First-principles data

Nb4Mo (space group I4/m), (110) surface, 5.1 Å film
functional: r2SCAN
work function: 3.90 eV

HfNiGe (space group Pnma), (100) surface, 9.7 Å film
functional: r2SCAN
work function: 4.62 eV

CuGa2Te4, (101) film, about 10 Å thick (on the ordered crystal's own axes), with S for the outermost Te
functional: PBEsol
work function: 5.49 eV

YbHg<sub>2</sub> (space group P6/mmm), (11-20)-oriented surface, 9.7 Å slab
functional: HSE06
work function: 3.78 eV